1. Ru2 Sn1 Zn1 [Fm-3m]: r2SCAN meta-GGA reflectance (450 nm) 45 %, reflectance (550 nm) 45 %, reflectance (633 nm) 34 %, reflectance (650 nm) 31 %
2. Ir2CuInB [P4/mmm]: r2SCAN meta-GGA reflectance (450 nm) 38 %, reflectance (550 nm) 43 %, reflectance (633 nm) 44 %, reflectance (650 nm) 44 %
3. Ba1 Pt2 Zn3 [Cmcm]: r2SCAN meta-GGA reflectance (450 nm) 50 %, reflectance (550 nm) 60 %, reflectance (633 nm) 60 %, reflectance (650 nm) 60 %
4. Al2 Au1 Pd8 [Immm]: r2SCAN meta-GGA reflectance (450 nm) 58 %, reflectance (550 nm) 61 %, reflectance (633 nm) 63 %, reflectance (650 nm) 63 %
5. Cu1 Ga3 Ir4 Y2 [P-4m2]: r2SCAN meta-GGA reflectance (450 nm) 52 %, reflectance (550 nm) 55 %, reflectance (633 nm) 56 %, reflectance (650 nm) 57 %
6. In1 P1 Sb1 Sr2 [P2<sub>1</sub>/m]: r²SCAN+rVV10 reflectance (450 nm) 36 %, reflectance (550 nm) 30 %, reflectance (633 nm) 33 %, reflectance (650 nm) 33 %
7. Ag2In6Sn [C2/m]: r2SCAN meta-GGA reflectance (450 nm) 78 %, reflectance (550 nm) 79 %, reflectance (633 nm) 80 %, reflectance (650 nm) 80 %
8. Ag1 Ba1 Ge1 Ir1 [P4/nmm]: r2SCAN meta-GGA reflectance (450 nm) 36 %, reflectance (550 nm) 44 %, reflectance (633 nm) 51 %, reflectance (650 nm) 51 %
9. Ba2 Bi1 Pt4 Sb3 [P-4m2]: r²SCAN+rVV10 reflectance (450 nm) 36 %, reflectance (550 nm) 49 %, reflectance (633 nm) 53 %, reflectance (650 nm) 53 %
10. V2Mo2C3 [C2/m]: r2SCAN meta-GGA reflectance (450 nm) 52 %, reflectance (550 nm) 51 %, reflectance (633 nm) 54 %, reflectance (650 nm) 55 %
11. Ir1 Zr1 [P2<sub>1</sub>/m]: r2SCAN meta-GGA reflectance (450 nm) 51 %, reflectance (550 nm) 51 %, reflectance (633 nm) 55 %, reflectance (650 nm) 55 %
12. Nb5 Si6 Ti5 [Amm2]: r2SCAN meta-GGA reflectance (450 nm) 50 %, reflectance (550 nm) 55 %, reflectance (633 nm) 56 %, reflectance (650 nm) 56 %
13. Cu1 Rh5 Zn6 [Immm]: r2SCAN meta-GGA reflectance (450 nm) 53 %, reflectance (550 nm) 57 %, reflectance (633 nm) 57 %, reflectance (650 nm) 57 %
14. B4 Cr3 [Immm]: r2SCAN meta-GGA reflectance (450 nm) 47 %, reflectance (550 nm) 55 %, reflectance (633 nm) 56 %, reflectance (650 nm) 56 %
15. Ga2 Ir2 Si1 [P-3m1]: r2SCAN meta-GGA reflectance (450 nm) 45 %, reflectance (550 nm) 34 %, reflectance (633 nm) 40 %, reflectance (650 nm) 42 %
16. Rh2 Ru1 Ti1 [P4/mmm]: r2SCAN meta-GGA reflectance (450 nm) 68 %, reflectance (550 nm) 66 %, reflectance (633 nm) 64 %, reflectance (650 nm) 63 %